Calculated properties

La-doped monoclinic ZrO2 (P21/c) with La on 6.25% of cation sites and charge-compensating vacancies on 1.56% of O sites, on a (001) polar-phase template at -2% epitaxial strain, in its own energetically favored orientation, one Zr30La2O63 quasirandom configuration
functional: DFT (LDA)
remark: not checked against measurements
shortest edge length of the pseudo-cubic unit cell: 4.941 angstrom
b_pc (a_pc ≤ b_pc ≤ c_pc): 5.134 angstrom
longest cell edge in the pseudocubic setting: 5.323 angstrom

Ru (hcp) bicrystal with a (40-43) symmetric tilt boundary, rotation axis [1-210]
functional: RPBE
remark: the same calculation in r2SCAN missed its lab check
grain boundary energy per unit area: 1.611 J m⁻²

Si dangling bond back-bonded to two Si and one O near the interface of the HfO2/SiO2/Si(001) stack, 0.6 Å into the Si from interface 1, the upper (001) face of Si against SiO2, total charge 0, reaction: Si• + HF → Si-F + H
functional: RPBE + transition-state theory with a kT/h prefactor
remark: one path at one site in one model; the released atom ends up bonded, not free; not checked against measurements
log10 k_f (k_f in s⁻¹, ZPE-corrected) at 125 °C: -6.4
log10 k_f (k_f in s⁻¹, ZPE-corrected) at 400 °C: 1.7
log10 k_r (s⁻¹, ZPE-corrected, T = 125 °C): -4.0
log10 k_r (s⁻¹, ZPE-corrected, T = 400 °C): 3.1

one O atom filling a single Si vacancy 5.4 Å beneath the Sc-terminated (010) facet of ScSi, axes c < a < b, O relaxes off the site
functional: BEEF-vdW on rescaled rev-vdW-DF2 geometries
remark: the same calculation in rev-vdW-DF2 missed its lab check on pure metals
incorporation energy of O in place of Si (vs. gaseous H2O less H2 for O, crystalline Si for the removed atom): 0.17 eV

amorphous SiO2 with 1.4 free OH per nm², etch step (*O)3SiF + HF(g) → (*O)2SiF2 + *OH (HF breaking the Si-O back bond), at the Si that starts bonded to F at 1.58, O at 1.63, O at 1.63 and O at 1.65 Å, whose 1.65 Å bond breaks, 1.45 nm² cell
functional: HSE06-D3(BJ)//r2SCAN+rVV10 with a ωB97M-V cluster correction
remark: not checked against measurements; one patch of a glass that a learned potential made; one site of one small amorphous model; the surface is metastable, as it has a lower form
E_ads of the reactant (negative if bound): -0.56 eV

a free-standing (101) film of 5 cation layers cut from tetragonal (P42/nmc) ZrO2, indexed on a 3.6 × 3.6 × 5.2 Å cell, with 1 × (3 O replaced by 2 N) on each face per 45 Å² cell
functional: PBEsol on r2SCAN+rVV10 geometries
remark: not checked against measurements
ΔE_bulk of the parent phase relative to the m-phase (P21/c): 78.7 meV per cation

ZnO with dual cation substitution by Li (4.17%) and In (4.17%) in the layered-hexagonal (h-BN-type) phase, layers held planar, relaxed lattice parameters and positions (zero stress), one Zn44Li2In2O48 SQS, no configurational averaging
functional: HSE06 on r2SCAN+rVV10 geometries
remark: not checked against measurements
valence-band maximum relative to that of the wurtzite phase, aligned at the anions: -0.02 eV
E_CBM − E_CBM(wurtzite), aligned at the anions: 0.07 eV

IrLaAs in I41md, tetragonal
functional: DFT-r2SCAN
cell length a: 4.225 angstrom
c-axis lattice parameter: 14.903 angstrom

the reaction Rh(CH3C(O)CHC(CH2)O)(acac)* → Rh(acac)* + CH3C(O)CHC(CH2)O* on Rh(211), acac: acetylacetonate
functional: RPBE//rev-vdW-DF2
transition-state energy relative to the adsorbed reactant: 0.96 eV

O vacancy occupied by a single H atom in amorphous In-Ga-Zn-O (In:Ga:Zn = 2:1:1)
functional: HISS
remark: a learned potential made the glass; not checked against measurements; some of its traps are shallow in r2SCAN, and may ionise in a larger cell
σ of ε(+1/-1) over sites: 0.32 eV
standard deviation among sites of the charge-state transition level (+1/-1), after any energetically downhill hop in either charge state: 0.27 eV

free pair of neutral oxygen and chlorine atoms, lowest state found, positive when the dipole vector (− to +) points toward Cl
functional: scalar-relativistic r2SCAN
μ(R = 0.35 Å): 1.14 D
μ(R = 0.4 Å): 0.77 D
μ(R = 0.45 Å): -0.24 D
μ(R = 0.5 Å): -2.04 D
μ(R = 0.6 Å): -2.40 D
μ(R = 0.7 Å): -2.67 D

Y/1H-WS2 free-standing monolayer with one S2 double vacancy, both S atoms of a column removed (one Y atom)
functional: r2SCAN+rVV10
remark: this method missed its lab check
E_sheet + E_free atom − E_sheet+atom at the most stable site: 4.94 eV
relative energy of the permeation transition state (reference: isolated atom): 1.10 eV
energy of the Y atom at its global minimum site, bulk Y as reference: -0.61 eV
transition-state energy for passing through the sheet, relative to bulk Y: 5.43 eV
ΔE at the most stable site, relative to an adatom on the defect-free sheet: -2.97 eV
energy at the top of the pass-through path measured from the adatom state on the pristine monolayer: 3.08 eV

ZrBe2 in P6/mmm, r2SCAN structure
functional: DFT-HSE06
remark: the lattice has imaginary phonons at 295 K in one or more functionals
average Fermi velocity: 5.78 ×10⁵ m/s

the gas-phase ion-pair formation e⁻ + AlHMe → AlH⁺ + CH3⁻ + e⁻
functional: CCSD(T)//ωB97X-D3(BJ)
remark: not checked against measurements
thermodynamic energy threshold E_thr at 0 K: 10.14 eV

OH_S defect in free-standing single-layer 2H-MoS2
functional: rev-vdW-DF2
remark: not checked against measurements
formation energy when neutral (from O2 gas, H2 gas and α-S): -0.32 eV

monoclinic HfO2 in P21/c, interstitial B, charge +2, spin 1/2, about C1 symmetry, nucleus: O with 1 B at 1.44 Å and 3 Hf at 2.20 to 2.31 Å, 1.44 Å from the atom with the most spin
functional: PBEsol on HSE06 geometries
remark: this charge is never the stable one
¹⁷O hyperfine coupling (A_xx + A_yy + A_zz)/3: -13.3 MHz
¹⁷O dipolar hyperfine coupling T (A∥ = a_iso + 2T): -5.47 MHz
net spin within the atom's Voronoi cell: 0.039 electrons

Y-doped polar orthorhombic (Pca2_1) HfO2 with Y on 6.25% of cation sites, compensating vacancies on 1.56% and uncompensated vacancies on 3.12% of the O sites, relaxed lattice parameters and positions (zero stress), one Hf30Y2O61 SQS, no configurational averaging
functional: r2SCAN+rVV10
remark: not checked against measurements; an electronic state is unsure
computed band gap (counting any defect levels): 0.98 eV

CuAu-I ordered InGaAs2 in P-4m2, vacancy of Ga, net spin 1 μB at charge -2 and 0 μB at charge -3
functional: HISS
mass-weighted lattice relaxation ΔQ between the -2 and -3 charge states: 5.10 amu^½ Å
maximum atomic displacement between charge states -2 and -3: 0.41 angstrom

a-In–Ga–Zn–O with cation ratio In:Ga:Zn = 4:2:3, In atom (with a share of the trapped electrons; neighbours O at 2.13, 2.31, 2.35 and 2.35 Å; nearest metal Zn at 2.99 Å; 1.78 Å from the defect) at an O vacancy (charge 0; the missing O was bonded to 3 In and 1 Zn; nearest metals In at 1.8 Å, Zn at 1.8 Å, In at 2.5 Å, In at 3.1 Å and Zn at 3.6 Å)
functional: r2SCAN ΔSCF
remark: not checked against measurements; a learned potential made the glass
E_B(In 3d) − ⟨E_B(In 3d, defect-free film)⟩: -0.21 eV

amorphous AlF3 (a-AlF3), reaction Al(Me2amd)2* + F* → Al vacancy + AlF(Me2amd)2(g) (Me2amd = N,N'-dimethylacetamidinate) at a top Al atom (originally bonded to 5 F), 1.39 nm² surface cell
functional: ωB97M-V//r2SCAN+rVV10
remark: not checked against measurements; one site of one small amorphous model
desorption energy of the volatile etch product: 4.58 eV

F interstitial in amorphous In-Ga-Zn-O (In:Ga:Zn = 2:1:3), fluoride site at q = -1, bond lengths F–Zn 1.94 Å and F–In 2.35 Å, E_F at the CBM, referenced to ½F2
functional: HISS
remark: a learned potential made the glass; not checked against measurements; one site in one model
energy of formation for charge state -1: -3.44 eV

gas-phase ion-pair dissociation e⁻ + CHF2CF2CH2F → CHF2CFCH2F⁺ + F⁻ + e⁻, parent molecule: 1,1,2,2,3-pentafluoropropane
functional: PBE0-D3(BJ)//ωB97X-D3(BJ)
remark: not checked against measurements
thermodynamic energy threshold E_thr at 0 K: 10.35 eV

gas-phase dissociative ionization e⁻ + W(vinyl)F5 → WF5 + C2H3⁺ + 2 e⁻
functional: r2SCAN-D4//ωB97X-D3(BJ)
remark: not checked against measurements
thermodynamic energy threshold E_thr at 0 K: 11.31 eV

aqueous complexation reaction [Al(H2O)6]³⁺ + H2NSO3⁻ = [Al(H2NSO3)(H2O)5]²⁺ + H2O, ligand, in any protonation state: sulfamate
functional: r2SCAN-D4/SMD//B3LYP-D4 with 12 explicit outer waters
remark: the same calculation in ωB97M-V/SMD missed its lab check; the method's mean absolute error on like measurements is 1.9 log units
log10 of the complex formation constant at 25 °C: -1.6